Simulation summary

Calculations on an O atom (bonded to 1 In and 3 Zn; 2.61 Å from the defect) at an O vacancy holding two H (charge +2; as one H on metal and a hydroxyl; the missing O was bonded to 2 In, 1 Ga and 1 Zn; nearest metals Ga at 1.9 Å, Zn at 2.1 Å, In at 2.3 Å, In at 2.5 Å and Zn at 3.3 Å) in a-InGaZnO4 (cooling rate 3 K/ps) with r²SCAN (remark: such values missed their lab check; a learned potential made the glass) yield a quadrupole coupling C_Q of ¹⁷O of -2.10 MHz and a field-gradient asymmetry η of 0.28.